Simulation summary

According to DFT-PBE, GaIn2BN4 in Cm (at 4 GPa) has a mh* (harmonic average over directions) of 0.209 m₀.
At the GFN1-xTB (tight binding) level, PbSi5N8 in #6 (remark: doubtful) shows a mh* (harmonic average over directions) of 2.061 m₀.
According to DFT-PBE, Pb3HfSn2O9 in #65 (remark: doubtful) has a mh* (harmonic average over directions) of 1.671 m₀.
According to DFT-PBE, GeSi2 in P-3m1 (+2% biaxial strain in the (0001) plane) has a mh* (harmonic average over directions) of 0.207 m₀, an energy relative to the unstrained structure of 9.924 meV atom⁻¹ and an average in-plane stress (tensile positive) of 3.571 GPa.
At the DFT (LDA) level, Y3In2Al2GaN8 in #8 (uniaxial ε_[100] = +2.4%, ε⊥ = 0) shows a mh* (harmonic average over directions) of 1.226 m₀.
According to DFT-PBE, silica in #46 (remark: doubtful) has a mh* (harmonic average over directions) of 3.643 m₀.
According to DFT-PBEsol, Cu2InGaO4 in #164 (remark: doubtful: the gap is so narrow that the bands may be inverted) has a mh* (harmonic average over directions) of 3.115 m₀.
At the DFT (r2SCAN) level, a sheet of YTe2I2 shows a mh* (harmonic average over directions) of 3.209 m₀.
According to DFT-PBEsol, Li2SiWO6 in P4/m (remark: doubtful) has a mh* (harmonic average over directions) of 2.303 m₀.
According to DFT-PBE, berlinite AlPO4 in P3221 (at 5 GPa) (remark: doubtful) has a mh* (harmonic average over directions) of 4.824 m₀.
At the r2SCAN+D4 level, GaBN2 in #115 shows a mh* (harmonic average over directions) of 0.537 m₀.
According to DFT-PBEsol, Ge3Hf3N8 in #174 (under biaxial strain of -3% in the (0001) plane) has a mh* (harmonic average over directions) of 1.415 m₀.